Simulation summary

- H atom adsorbed on Mo(110) at a H precoverage of 4.6 nm⁻², in-plane cell area 1.75 nm²: r2SCAN+rVV10//rev-vdW-DF2 (remark: the same calculation in rev-vdW-DF2 missed its lab check on clean surfaces; the clean surface's cell may differ in width) shift in adsorption energy vs. the clean surface (positive if weaker) -0.04 eV
- AlH3(N(CH3)3) adsorbed on Al/Ni-terminated NiAl(110) precovered with 1.2 iPr-amd per nm², 1.64 nm² cell, iPr-amd: N,N'-diisopropylacetamidinate: optB88-vdW//rev-vdW-DF2 (remark: the same calculation in rev-vdW-DF2 missed its lab check on clean surfaces; the clean surface's cell may differ in width) shift in adsorption energy vs. the clean surface (positive if weaker) 0.15 eV
- O atom adsorbed on Ru(0001) at an O precoverage of 7.5 nm⁻², in-plane cell area 1.59 nm²: r2SCAN+rVV10//rev-vdW-DF2 (remark: the same calculation in rev-vdW-DF2 missed its lab check on clean surfaces; the clean surface's cell may differ in width) shift in adsorption energy vs. the clean surface (positive if weaker) 0.85 eV
- oxygen adatom on the (111) face of rhodium with a pre-existing adlayer of 1.3 2,4-pentanedionate ligands per nm², 1.57 nm² cell, acac: acetylacetonate: r2SCAN+rVV10//rev-vdW-DF2 (remark: the same calculation in rev-vdW-DF2 missed its lab check on clean surfaces; the slab's lower magnetic state isn't used; the clean surface's cell may differ in width) shift in adsorption energy vs. the clean surface (positive if weaker) 0.01 eV
- AlH(CH3) adsorbed on Al-terminated θ-CuAl2(001) precovered with 2.2 hfac per nm², 1.83 nm² cell, hfac: hexafluoroacetylacetonate: RPBE//rev-vdW-DF2 (remark: the same calculation in rev-vdW-DF2 missed its lab check on clean surfaces; the layer rearranges into a lower form than its reference; the search may have missed a lower arrangement of the layer; the clean surface's cell may differ in width) shift in adsorption energy vs. the clean surface (positive if weaker) 0.10 eV